Within DFT (LDA), ordered Rb₀.₅Na₀.₅ in Pm3̄m is found to have a calculated energy gap of 0.00 eV.
A neutral Mo-on-Te antisite (Mo_Te) (site 3 of 3) in MoVSeTe₃ in P3m1 (supercell of 24 atoms) was studied in DFT (LDA), where its density of states within about 0.4 eV of the Fermi energy equals 0.616 states/eV per atom, its spin polarization near EF equals -9.87 % and its maximum atom-resolved spin moment equals 0.986 μB.